Simulation summary

1. an extra Ge atom in amorphous Zr41Si11N48, relaxed from the largest voids, mean over sites: DFT-r2SCAN (remark: a learned potential made the glass) Bader charge of Ge (at the easiest hop's saddle) -0.86 e, Bader volume of Ge (at the easiest hop's saddle) 25.4 Å³, magnetic moment of Ge (at the easiest hop's saddle) 0 μB, distance from Ge to its nearest atom (at the easiest hop's saddle) 2.39 Å
2. TaB2 (P6/mmm), vacancy-assisted germanium migration, substitutional on the Ta site, paired with V_Ta: DFT-r2SCAN Bader charge of Ge (at the transition state) 0.47 e, magnetic moment of Ge (at the transition state) 0 μB, relaxation volume (at the transition state) 5.0 Å³, shortest Ge-B distance (at the transition state) 2.17 Å, shortest Ge-Ta distance (at the transition state) 2.46 Å
3. Ge_W in a-Ru46W28N26, mean value over the sites sampled: DFT-r2SCAN (remark: a learned potential made the glass) Bader charge of Ge 0.68 e, Bader volume of Ge 12.3 Å³, magnetic moment of Ge 0 μB, distance from Ge to its nearest atom 1.94 Å
4. Ge, antimony substitutional complexed with a tin substitutional, defect charge +1, lattice constants taken from experiment: DFT-r2SCAN Bader charge of Ge (mean over 3 atoms 3.2 Å from the defect's centre) -0.09 e, Bader charge of Ge (mean over 3 atoms 3.3 Å from the defect's centre) 0.00 e, Bader charge of Ge (mean over 6 atoms 4.2 Å from the defect's centre) 0.01 e, Bader charge of Ge (mean over 6 atoms 5.1 Å from the defect's centre) 0.01 e